DFT results

compound, symmetry, system, theory, result
SnSi7Ge8, P-4m2, -, GGA-PBE, hole effective mass mh* harmonically averaged over directions 0.139 mₑ
Al2In2N3Sb, P3m1, -, r²SCAN, calculated band-gap energy 0.00 eV
MgPbSeTe, R3m, -, SevenNet-l3i5 (machine-learned potential), B0 42 GPa
indium monotelluride, -, "2D sheet, in the unit cell of InSe", RPBE, E_vac − E_CBM 3.43 eV